RPBE ΔSCF on r2SCAN+rVV10 geometries predicts that a surface Ru atom (bonded to 9 Ru, and to F of the adsorbate; level with the adsorbate-free surface's top heavy atom; one of 3 alike) beside intact adsorbed HfF4 on bare Ru(0001) (coverage 0.99 per nm²) (remark: its lab check passed, but had no case like this) has a Ru 3d5/2 core-level binding energy relative to EF (calibrated against one experimental peak) of 279.82 eV and a Ru 3d5/2 relative binding energy (substrate line set to zero) of -0.18 eV.